Simulation summary

Randomly distributed O interstitials in copper in No. 225 (concentration of 2.9 per 100 host sites) was studied in PBEsol, where its N(EF) equals 0.30 states/(eV atom). amorphous In-Ga-Zn-O (In:Ga:Zn = 1:3:6) was studied in HSE06 (remark: a learned potential made the glass; this method's gaps are too narrow, to judge by measurements; larger cells give narrower gaps), where its calculated Eg with tail states equals 2.63 eV.